DFT results

Pt2Si (I4/mmm), 0.2 at.% excess Pt
functional: RPBE + transition-state theory with r2SCAN vibrations
remark: the same calculation in r2SCAN missed its lab check on diffusion in compounds; a lower path may exist
in-plane (basal) diffusion activation energy Q of Si at 300 °C (net atomic transport, not tracer): 2.49 eV
lg(D$_{⊥c}$/(cm²/s)) of Si, net-transport non-tracer diffusivity, T = 100 °C: -36.5
lg(D$_{⊥c}$/(cm²/s)) of Si, net-transport non-tracer diffusivity, T = 300 °C: -24.8
lg(D$_{⊥c}$/(cm²/s)) of Si, net-transport non-tracer diffusivity, T = 400 °C: -21.5